Computed values

| formula | space group | method | remark | result |
|---|---|---|---|---|
| ScInGa2N4 | P3m1 | DFT (r2SCAN) | - | a-axis lattice constant 3.357 angstrom; unit-cell parameter c 10.86 angstrom; crystallographic density Dx 5.566 g/cc; average nearest-neighbor distance 2.005 angstrom; shortest Ga–neighbor distance in the first coordination shell 1.939 angstrom; maximum first-shell Ga–neighbour separation r_max 2.026 angstrom |
| Zr2Ge | P4/nmm | DFT-PBEsol | - | formation energy from the elements -0.7 eV per atom |
| InGa3N3Sb | P3m1 | DFT-PBEsol | without LO-TO splitting | highest-frequency Γ mode without LO–TO splitting 663 cm⁻¹ |
| Ta2PdAuAl2 | C2/m | SevenNet-l3i5 (machine-learned potential) | - | arithmetic mean of the Voigt and Reuss shear moduli 62.94 GPa; polycrystalline Young's modulus (Hill) 169.1 GPa; Poisson's ratio from the Hill-averaged bulk and shear moduli 0.344; isotropic aggregate VP 4.663 km/s; S-wave velocity of the polycrystalline material 2.277 km/s; ΘD (elastic) 299.7 K |